First-principles data

According to DFT-LDA, T′-lanthanum cuprate (I4/mmm, no. 139) (under +3.6% shear between [100] and [001]) has an electronic density of states near the Fermi level (within about 0.2 eV) of 0.172 states/eV per atom, a strain energy per atom of 2.943 meV/atom and a shearing stress of 1.893 GPa.
According to DFT-LDA, Mn₂NbB₄ (Immm, no. 71) has an electronic density of states near the Fermi level (within about 0.2 eV) of 0.414 states/eV per atom, a spin polarisation in the vicinity of the Fermi level of -7.04 % and a largest on-site spin moment of 1.765 μ_B.
According to MS-PBEl, Sc₂Pd₂Sn (P4/mbm, no. 127) has an electronic density of states near the Fermi level (within about 0.2 eV) of 0.565 states/eV per atom.
According to DFT-LDA, Nb5CN4 (R-3m) (at 20 GPa) has an electronic density of states near the Fermi level (within about 0.2 eV) of 0.405 states/eV per atom.
At the r2SCAN meta-GGA level, Nb₃B₄ (Immm, no. 71) (uniaxial strain ∥ [100]: +1.2%) shows an electronic density of states near the Fermi level (within about 0.2 eV) of 0.276 states/eV per atom, a strain energy per atom of 2.317 meV/atom and a σ_uniaxial (tensile > 0) of 5.956 GPa.
According to r2SCAN meta-GGA, AuCuZn4 (C2/m) has an electronic density of states near the Fermi level (within about 0.2 eV) of 0.197 states/eV per atom.
According to MS1, Ti₂TaOs (P4/mmm, no. 123) has an electronic density of states near the Fermi level (within about 0.2 eV) of 0.863 states/eV per atom and a Fermi velocity averaged over the Fermi surface of 4.002 10⁵ m/s.
At the r2SCAN meta-GGA level, Ni₂Se₃ (R3̄, no. 148) shows an electronic density of states near the Fermi level (within about 0.2 eV) of 0.541 states/eV per atom.
According to HSE06 hybrid DFT, In3AlN3As (P3m1) has an electronic density of states near the Fermi level (within about 0.2 eV) of 0.098 states/eV per atom.
At the OFR2 level, LaPtPdIn2 (P4/nmm) (+2.25% shear strain between [110] and [001]) (remark: doubtful) shows an electronic density of states near the Fermi level (within about 0.2 eV) of 0.676 states/eV per atom.
According to r2SCAN meta-GGA, Sc₂MnCdC (P4/mmm, no. 123) (remark: not the ground state; doubtful) has an electronic density of states near the Fermi level (within about 0.2 eV) of 0.501 states/eV per atom, a shear modulus (VRH average) of 82.91 GPa, a Young's modulus E in the Hill approximation of 204.8 GPa, an elastic stiffness constant C11 of 257.4 GPa, an elastic stiffness constant C12 of 20.98 GPa and an elastic stiffness constant C13 of 68.30 GPa.
According to DFT (PBEsol), rutile NbO2 (P42/mnm) has an electronic density of states near the Fermi level (within about 0.2 eV) of 0.499 states/eV per atom and a relative total energy (I41/a phase taken as zero) of 30.79 meV/atom.
According to HSE06 hybrid DFT, Fe₃Pt₂Ni (C2/m, no. 12) (P = 3 GPa) has an electronic density of states near the Fermi level (within about 0.2 eV) of 0.420 states/eV per atom, a spin polarisation in the vicinity of the Fermi level of -47.35 % and a largest on-site spin moment of 3.446 μ_B.
According to DFT (PBEsol), Y₃NiCd₂ (P3̄m1, no. 164) (same cell size and shape as Y₃PtCd₂) has an electronic density of states near the Fermi level (within about 0.2 eV) of 0.663 states/eV per atom.
According to vdW-DF2, Sn₃Zn₂SeTe₄ (R3m, no. 160) (same cell size and shape as Pb₃Zn₂SeTe₄) has an electronic density of states near the Fermi level (within about 0.2 eV) of 0.141 states/eV per atom.
According to DFT-LDA, La₄In₂O (I4/mmm, no. 139) has an electronic density of states near the Fermi level (within about 0.2 eV) of 0.891 states/eV per atom.
At the r2SCAN meta-GGA level, AgMnS2 (P63/mmc) (on the lattice of AgNiS2) (remark: doubtful) shows an electronic density of states near the Fermi level (within about 0.2 eV) of 0.525 states/eV per atom.
At the rSCAN level, Nb3Cu (Pm-3n) shows an electronic density of states near the Fermi level (within about 0.2 eV) of 1.338 states/eV per atom.
According to DFT (PBEsol), BaCa3Sn2Sb4 (C2) (at 4 GPa) has an electronic density of states near the Fermi level (within about 0.2 eV) of 0.378 states/eV per atom.
At the mBEEF level, Cs2PF6 (Fm-3m) (remark: doubtful: the average over energy may be far from the value at the Fermi level itself, and can even change the other way) shows an electronic density of states near the Fermi level (within about 0.2 eV) of 0.469 states/eV per atom.
According to r2SCAN meta-GGA, Ti₂CuAl (Pmmm, no. 47) (P = 16 GPa) has an electronic density of states near the Fermi level (within about 0.2 eV) of 0.711 states/eV per atom.
At the DFT (PBEsol) level, Nb₂Co₃Al (P4/mmm, no. 123) ((110) plane strained biaxially by +3%) shows an electronic density of states near the Fermi level (within about 0.2 eV) of 0.896 states/eV per atom, a strain energy per atom of 16.98 meV/atom and a mean in-plane stress σ_∥ (positive = tensile) of 6.753 GPa.
According to r2SCAN meta-GGA, Ge2SnTe4 (C2/m) (-0.8% biaxial strain in the (001) plane) has an electronic density of states near the Fermi level (within about 0.2 eV) of 0.375 states/eV per atom, a strain energy per atom of 0.889 meV/atom and a mean in-plane stress σ_∥ (positive = tensile) of -0.531 GPa.
At the MS0 level, TiNi (nitinol) (P4/nmm, no. 129) shows an electronic density of states near the Fermi level (within about 0.2 eV) of 1.230 states/eV per atom and a Fermi velocity averaged over the Fermi surface of 2.255 10⁵ m/s.